- trigonal intermetallic Hf3IrAu2Al3 (space group P31m), neutral iridium-on-aluminum antisite defect, 27-atom supercell, elemental reference states: HSE06 (remark: doubtful: it includes the strain energy of another functional's geometry) energy of formation 1.08 eV
- rhombohedral KNa2Au3P2 (potassium sodium gold phosphide) (space group R-3m), neutral potassium-on-gold antisite defect, 32-atom supercell, elemental reference states: optB88-vdW (remark: doubtful: it includes the strain energy of another functional's geometry) energy of formation 1.25 eV
- Mg7InSn2 (space group I4/mmm), neutral Mg-on-Sn antisite, 30-atom cell, from the pure elements: r2SCAN energy of formation 1.73 eV
- tetragonal intermetallic Rh3Cu (space group I4/mmm), neutral vacancy on the rhodium sublattice (site 1 of 2), Cu-rich environment, 32 atoms per supercell: r2SCAN+SOC energy of formation 2.30 eV
- Sc2Pd2Sn (space group R-3m), neutral Sc-on-Pd antisite, 35-atom cell, from the pure elements: SCAN+rVV10 (remark: doubtful: it includes the strain energy of another functional's geometry) energy of formation 1.60 eV
- monoclinic PdF5 (palladium fluoride) (space group C2/c), neutral fluorine interstitial, Pd-rich environment, 36 atoms per supercell: vdW-DF3-opt1 (remark: doubtful: it includes the strain energy of another functional's geometry) energy of formation 1.73 eV
- monoclinic In6P4AsSb (space group C2), neutral indium interstitial, 36-atom supercell, elemental reference states: r2SCAN (remark: doubtful) energy of formation 3.02 eV
- trigonal CsCaSbCl6 (space group P312), neutral vacancy on the chlorine sublattice, 27-atom supercell, elemental reference states: MS-B86bl (remark: doubtful: it includes the strain energy of another functional's geometry) energy of formation 2.59 eV